Computed values

compound, system, functional, remark, quadrupole coupling C_Q of ⁶⁷Zn [MHz], field-gradient asymmetry η
am-InGaZnO₄, "Zn atom (bonded to 4 O at 1.89 to 2.14 Å), defect-free, quenched sample 6", DFT-r2SCAN, such values missed their lab check; a learned potential made the glass, 20.3, 0.45